Within rev-vdW-DF2, the reaction MoO2(acac)2* → MoO2(acac)* + acac* on Mo(110) precovered with 1.7 acac per nm² (1.75 nm² cell, acac: acetylacetonate) (remark: the layer rearranges into a higher form than its reference, and a lower one may exist; the search may have missed a lower arrangement of the layer) is found to have a Mo-O separation at the saddle point for the dissociating bond of 2.45 Å, an abs(ν_imag) at the TS, rigid slab of 32 cm-1, a Q_ads^TS (Bader, net) of -3.04 e and a zero-point energy contribution to the forward activation barrier of -0.07 eV.